Crystal, Case, Method, Remark, ΔE_vac (P+ surface minus P− surface) [eV]
isolated slab with 8 metal-atom layers built from bulk ferroelectric Pca21 HfO2 in the (011) orientation, "polar axis along c, 1 H2O adsorbed on each surface per 37 Å² cell", LDA on r²SCAN+rVV10 geometries, not checked against measurements; sensitive to the arrangement of H, -2.17